First-principles data

At the HSE level, a Hᵢ-Vac_Zn pair in IGZO (InGaZnO₄) (P2/m) (Ga and Zn arranged in rows, defect charge 0, total spin 1/2, approximate point group C1) (remark: this charge is never the stable one) shows a N↑ − N↓ summed over all Ga atoms of -0.01 electrons, a N↑ − N↓ summed over all H atoms of 0.00 electrons, a N↑ − N↓ summed over all In atoms of 0.00 electrons, a N↑ − N↓ summed over all O atoms of 1.02 electrons and a N↑ − N↓ summed over all Zn atoms of 0.00 electrons.
At the r²SCAN on HSE06 geometries level, a Vac_N-Mg_Ga pair in alpha-gallium nitride (+1 charge state, S = 1/2, symmetry close to Cs) (remark: this charge is never the stable one) shows a N↑ − N↓ summed over all Ga atoms of 0.53 electrons, a N↑ − N↓ summed over all Mg atoms of 0.11 electrons and a N↑ − N↓ summed over all N atoms of 0.36 electrons.
According to DD-PBE0 on HSE06 geometries, N on O's site next to N on O's site in β-Ga2O3 (C2/m) (charge -1, spin 1/2, on the O site with 3 Ga at a mean 1.87 Å and the O site with 3 Ga at a mean 1.87 Å, about C2h symmetry) (remark: this charge is never the stable one) has a N↑ − N↓ summed over all Ga atoms of -0.01 electrons, a N↑ − N↓ summed over all N atoms of 0.97 electrons and a N↑ − N↓ summed over all O atoms of 0.04 electrons.